First-principles data

compound	symmetry	system	method	result	observed
La$_{6}$Pb$_{3}$O$_{2}$	I4/mmm, No. 139	-	hybrid DFT (HSE06)	density of states within about 0.4 eV of the Fermi energy 0.416 states/eV per atom	-
FeSn	Cmmm, No. 65	-	AM05	density of states within about 0.4 eV of the Fermi energy 0.905 states/eV per atom; spin polarization ratio near the Fermi energy -33.59 %; largest local magnetic moment (spin contribution) 2.039 μB	FeSn (P6/mmm): ordered moment = 1.55 μB (for Fe, 4.2 K)
LaCoSi$_{3}$	Fmm2, No. 42	-	HISS	density of states within about 0.4 eV of the Fermi energy 0.245 states/eV per atom	-
Mg$_{6}$TlGaN	F$\bar{4}$3m, No. 216	-	DFT (PBEsol)	density of states within about 0.4 eV of the Fermi energy 0.393 states/eV per atom; maximum zone-centre phonon frequency ω$_{max}$ of the modelled cell 450.6 cm-1; enthalpy of mixing ΔH$_{mix}$ from the Fm$\bar{3}$m end members Mg$_{6}$Tl$_{2}$N and Mg$_{6}$Ga$_{2}$N 5.539 meV/atom; Hill shear modulus 28.14 GPa; polycrystalline Young's modulus (Hill) 71.92 GPa; Poisson's ratio ν$_{H}$ in the Hill approximation 0.278	-
GdCo$_{3}$Pt$_{2}$	P6/mmm, No. 191	-	HISS	density of states within about 0.4 eV of the Fermi energy 0.353 states/eV per atom; spin polarization ratio near the Fermi energy -5.62 %; largest local magnetic moment (spin contribution) 6.998 μB	-
ordered PtS$_{0.75}$Se$_{1.25}$	P3m1, No. 156	+2% (0001) biaxial strain	rMGGAC	density of states within about 0.4 eV of the Fermi energy 0.156 states/eV per atom	-
Ru$_{2}$CuAl$_{9}$	P$\bar{3}$m1, No. 164	-	DFT (LDA)	density of states within about 0.4 eV of the Fermi energy 0.348 states/eV per atom	-
Ta$_{2}$TiN$_{3}$	P$\bar{6}$2c, No. 190	-	r2SCAN-L	density of states within about 0.4 eV of the Fermi energy 0.264 states/eV per atom	-